Computed values

GGA-PBEsol predicts that a substitutional Mo impurity at the Nb site in Ca2LaNbO6 [Pc] (1 in 4) has a total spin magnetic moment of the cell of 1 Bohr magnetons and a maximum site-projected spin moment of 0.513 Bohr magnetons.